Calculated properties

1. triclinic Tl$_2$GeSe$_3$ (P$\bar{1}$, no. 2), +0.75% (001) biaxial strain: PET-MAD-S 1.6 (machine-learned potential) E$_{strained}$ − E$_{unstrained}$ 0.351 meV atom⁻¹, average in-plane stress (σ$_{xx}$ + σ$_{yy}$)/2 (tensile > 0) 0.230 GPa
2. tetragonal TlInTe2 (I4/mcm), -3% biaxial strain in the (100) plane, other dimensions held: r2SCAN E$_{strained}$ − E$_{unstrained}$ 12.88 meV atom⁻¹, average in-plane stress (σ$_{xx}$ + σ$_{yy}$)/2 (tensile > 0) -2.167 GPa
3. triclinic YBrClI (P$\bar{1}$, no. 2), -0.5% uniaxial strain parallel to [010]: rVV10 E$_{strained}$ − E$_{unstrained}$ 0.111 meV atom⁻¹, uniaxial stress (tension positive) -0.244 GPa
4. rhombohedral ordered Cd$_{0.6}$Mg$_{0.4}$Te (R3m, no. 160), +2.4% (0001) biaxial strain, out-of-plane dimension fixed: PET-OMAD-S (machine-learned potential) E$_{strained}$ − E$_{unstrained}$ 10.11 meV atom⁻¹, average in-plane stress (σ$_{xx}$ + σ$_{yy}$)/2 (tensile > 0) 1.899 GPa
5. orthorhombic HfTiRh$_6$In$_4$ (Amm2, no. 38), +1% (001) biaxial strain: PET-MAD-S 1.6 (machine-learned potential) (remark: doubtful: it relaxed to a cell whose proportions differ from the given one's by over 8%) E$_{strained}$ − E$_{unstrained}$ 2.160 meV atom⁻¹, average in-plane stress (σ$_{xx}$ + σ$_{yy}$)/2 (tensile > 0) 2.116 GPa
6. NiPt (Amm2), +1% uniaxial strain along [001]: CHGNet 0.3.0 (machine-learned potential) E$_{strained}$ − E$_{unstrained}$ 0.404 meV atom⁻¹, uniaxial stress (tension positive) 1.028 GPa
7. rhombohedral Ga$_3$In$_4$As$_4$Sb$_3$ (R3m, no. 160), -2% (0001) biaxial strain: SOGGA11 E$_{strained}$ − E$_{unstrained}$ 8.173 meV atom⁻¹, average in-plane stress (σ$_{xx}$ + σ$_{yy}$)/2 (tensile > 0) -2.170 GPa
8. hexagonal-diamond Ge (P6$_3$/mmc, no. 194), +1.5% (11$\bar{2}$0) biaxial strain: GFN1-xTB (tight binding) E$_{strained}$ − E$_{unstrained}$ 4.340 meV atom⁻¹, average in-plane stress (σ$_{xx}$ + σ$_{yy}$)/2 (tensile > 0) 1.900 GPa
9. B2 IrAl, +3% axial strain along [110] at fixed cross-section: PBEsol E$_{strained}$ − E$_{unstrained}$ 14.55 meV atom⁻¹, uniaxial stress (tension positive) 11.16 GPa
10. tetragonal AgCuHgSnTe$_4$ (I$\bar{4}$, no. 82), +3% uniaxial strain parallel to [100]: BEEF-vdW E$_{strained}$ − E$_{unstrained}$ 2.220 meV atom⁻¹, uniaxial stress (tension positive) 0.710 GPa
11. Chevrel-phase Mo$_3$S$_4$, -2.25% uniaxial strain parallel to [1$\bar{1}$00]: PBEsol E$_{strained}$ − E$_{unstrained}$ 2.435 meV atom⁻¹, uniaxial stress (tension positive) -1.731 GPa
12. tetragonal Ca$_3$ScAu$_4$ (P4/mmm, no. 123), -4.5% (001) biaxial strain: r2SCAN (remark: doubtful) E$_{strained}$ − E$_{unstrained}$ 27.75 meV atom⁻¹
13. hexagonal Ba$_2$Zn$_2$GeSn (P$\bar{6}$m2, no. 187), +3% axial strain along [0001] at fixed cross-section: SevenNet-l3i5 (machine-learned potential) E$_{strained}$ − E$_{unstrained}$ 3.420 meV atom⁻¹, uniaxial stress (tension positive) 1.192 GPa
14. monoclinic ordered MoTe$_{1.75}$Se$_{0.25}$ (Cm, no. 8), -3.6% (100) biaxial strain, out-of-plane dimension fixed: rev-vdW-DF2 E$_{strained}$ − E$_{unstrained}$ 36.04 meV atom⁻¹, average in-plane stress (σ$_{xx}$ + σ$_{yy}$)/2 (tensile > 0) -6.890 GPa
15. monoclinic Hf$_3$ZrPd$_4$Ge$_4$ (Cm, no. 8), +1% axial strain along [100] at fixed cross-section: PET-OMat-S (machine-learned potential) E$_{strained}$ − E$_{unstrained}$ 1.006 meV atom⁻¹, uniaxial stress (tension positive) 1.826 GPa
16. Ru4Rh3Co (Pm), -0.8% biaxial strain in the (001) plane: MACE-MPA-0 (machine-learned potential) E$_{strained}$ − E$_{unstrained}$ 3.615 meV atom⁻¹, average in-plane stress (σ$_{xx}$ + σ$_{yy}$)/2 (tensile > 0) -5.411 GPa